Simulation summary

Q: What does HSE06 give for orthorhombic C4 Lu1 Mn4 Sc1 (space group F222)?
A: The N(E) within ~0.4 eV of EF is 0.304 states/eV per atom.

Q: What does r²SCAN give for Mn2Fe2NiPd2 (space group I4mm)?
A: The N(E) within ~0.4 eV of EF is 0.789 states/eV per atom, the spin polarisation in the vicinity of the Fermi level is -14.35 %, the highest Γ-point phonon frequency of the simulation cell is 288.1 cm-1 and the maximum site-projected spin moment is 3.692 μB.

Q: What does HSE06 give for monoclinic Cu3 Pd8 (space group C2/m)?
A: The N(E) within ~0.4 eV of EF is 0.751 states/eV per atom.

Q: What does PBEsol give for monoclinic Ga2 Mg1 Pt1 Sr1 (space group C2)?
A: The N(E) within ~0.4 eV of EF is 0.500 states/eV per atom.

Q: What does r²SCAN give for a neutral Pd vacancy (next to 4 As) in Zr3Pd3NiAs4 (space group Pm) (33-atom cell)?
A: The N(E) within ~0.4 eV of EF is 0.276 states/eV per atom.

Task: estimate the r2SCAN+SOC result for a neutral Ba vacancy (3-fold site) in Ba9In4 (space group P-1) (26-atom cell).
Answer: N(E) within ~0.4 eV of EF 1.107 states/eV per atom

Q: What does N12 give for neutral V_Rh in hexagonal Ir1 Rh1 Ta1 (space group P63/mmc) (36-atom simulation cell)?
A: The N(E) within ~0.4 eV of EF is 0.618 states/eV per atom.

Task: estimate the HISS result for neutral v_V (next to 4 Ta and 4 V) in cubic Ru1 Ta1 V2 (space group F-43m) (32-atom simulation cell).
Answer: N(E) within ~0.4 eV of EF 0.634 states/eV per atom

Task: estimate the r2SCAN+rVV10 result for Sn substituting for Ta in D022 TaAl3 (space group I4/mmm) (1 in 9).
Answer: N(E) within ~0.4 eV of EF 0.269 states/eV per atom

Q: What does GFN1-xTB (tight binding) give for neutral V_Pt (next to 6 Se) in rhombohedral Pt3 Se4 (space group R-3m) (28-atom simulation cell)?
A: The N(E) within ~0.4 eV of EF is 0.476 states/eV per atom.

Q: What does PBEsol give for neutral V_Mg in tetragonal Ba1 Cu1 Mg1 (space group P4/nmm) (24-atom simulation cell)?
A: The N(E) within ~0.4 eV of EF is 0.719 states/eV per atom.

Q: What does HSE12 give for neutral v_Ti (13-fold site) in hexagonal Sb2 Ti6 V1 (space group P-62m) (27-atom simulation cell)?
A: The N(E) within ~0.4 eV of EF is 0.548 states/eV per atom.

Task: estimate the OFR2 result for Hg_Al (site 1 of 5) in tetragonal titanium trialuminide (TiAl3) (space group I4/mmm) (4.17% Hg substitution).
Answer: N(E) within ~0.4 eV of EF 0.416 states/eV per atom

Task: estimate the v2-sregTM result for Mn_Cu in θ-Al2Cu (space group I4/mcm) (25% Mn substitution).
Answer: N(E) within ~0.4 eV of EF 0.449 states/eV per atom, spin polarisation in the vicinity of the Fermi level -12.32 %, net spin magnetization integrated over the cell 2.161 μB and maximum site-projected spin moment 2.164 μB

Task: estimate the PBEsol result for tetragonal Hf1 Pd4 Ti1 Zr6 (space group I4mm).
Answer: N(E) within ~0.4 eV of EF 0.733 states/eV per atom, Voigt–Reuss–Hill shear modulus 52.86 GPa, Young's modulus E in the Hill approximation 140.7 GPa, highest Γ-point phonon frequency of the simulation cell 241.0 cm-1, energy relative to the composition-weighted average of HfZr3Pd2 and TiZr3Pd2 in their P4mm forms 4.716 meV/atom and Hill-averaged Poisson ratio 0.331

Q: What does OFR2 give for Y2Ga2Se (space group R-3m)?
A: The N(E) within ~0.4 eV of EF is 0.234 states/eV per atom.

Task: estimate the HSE06 result for a neutral B interstitial in MgLa2CBi (space group P4/mmm) (40-atom cell).
Answer: N(E) within ~0.4 eV of EF 0.326 states/eV per atom

Q: What does r²SCAN give for N_B in hexagonal B2 Gd1 Ru3 (space group P6/mmm) (substitution level 1/12)?
A: The N(E) within ~0.4 eV of EF is 0.583 states/eV per atom, the spin polarisation in the vicinity of the Fermi level is 20.14 %, the net spin magnetization integrated over the cell is 39.13 μB and the maximum site-projected spin moment is 7.171 μB.

Task: estimate the PBEsol result for a neutral Co vacancy in MoIr2Co (space group Amm2) (32-atom cell).
Answer: N(E) within ~0.4 eV of EF 0.754 states/eV per atom

Task: estimate the HSE06 result for cubic Au1 Pd7 (space group Fm-3m).
Answer: N(E) within ~0.4 eV of EF 1.174 states/eV per atom, C11 141.4 GPa, C12 183.9 GPa and C44 41.09 GPa

Q: What does SG4 give for Ga_Pt (site 2 of 3) in tetragonal Pt5 Zn1 (space group P4/mmm) (substitution level 1/20)?
A: The N(E) within ~0.4 eV of EF is 0.959 states/eV per atom.

Task: estimate the HSE06 result for neutral Ge_Rh (11-fold site) in hexagonal Ge2 Rh3 Zr1 (space group P63/mmc) (36-atom simulation cell).
Answer: N(E) within ~0.4 eV of EF 0.286 states/eV per atom

Q: What does optB88-vdW give for tetragonal Al1 Co1 Ni1 (space group I41md)?
A: The N(E) within ~0.4 eV of EF is 1.139 states/eV per atom, the spin polarisation in the vicinity of the Fermi level is -40.18 % and the maximum site-projected spin moment is 0.977 μB.

Task: estimate the HSE06 result for a neutral Hf vacancy in Y2HfN3 (space group I4/mmm) (30-atom cell).
Answer: N(E) within ~0.4 eV of EF 0.094 states/eV per atom